MnSe [P-3m1, #164], biaxially strained by +1% in the (0001) plane by rev-vdW-DF2 → largest spin moment on one atom 3.700 μB, median energy of the optical transitions 3.014 eV, energy relative to the unstrained cell 0.987 meV/atom, mean in-plane stress, positive in tension 0.752 GPa
Au2InBi [P4/mmm], -1.5% uniaxial strain along [100] by rMGGAC (remark: doubtful: the run may have ended in a false, metastable or unconverged electronic or spin state) → density of states within about 0.2 eV of the Fermi level 0.414 states/eV per atom, mean Fermi velocity 10.12 10⁵ m/s
C2H8CdN2O4Te2 [P21/c], at 8 GPa by HLE16 → electron effective mass 1.20 electron masses
Cu₂HgPbS₃Se [Cm, #8] by TPSS → calculated band gap 0.00 eV
Bi₂YS₄Cl [C2/m, #12] by r²SCAN → volume 24.8 Å³ per atom
VCoGe [Pnma], -1% biaxial strain in the (100) plane by r²SCAN → volume 12.5 Å³ per atom
Mn₃Ir [Pm-3n, #223] by GGA-PBEsol (remark: not the ground state) → magnetic moment 0.80 μB per atom
PbGaF5 [C2/c] by SOGGA → onset of strong absorption (10 per μm) 5.144 eV, reflectance at 589 nm 6.580 %, refractive index at 589 nm 1.690, extinction coefficient at 589 nm 0.000, refractive index at 193 nm 2.038, extinction coefficient at 193 nm 0.460
BaCaTi₂O₆ [Amm2, #38], biaxially strained by +3% in the (010) plane by rigid-ion Morse (force field) (remark: doubtful) → energy relative to the unstrained cell 22.33 meV/atom, mean in-plane stress, positive in tension 9.388 GPa
In₄Al₃P₅As₂ [R3m, #160] by HSE → calculated smallest direct gap 1.756 eV
Ti₄FeAu [P4/mmm, #123] by SevenNet-0 (machine-learned potential) (remark: without LO-TO splitting) → highest zone-center phonon 258 cm⁻¹
Mo₂Co [I4/mcm, #140], ε_[110] = -2.25%, uniaxial by GGA-PBEsol → volume 13.5 Å³ per atom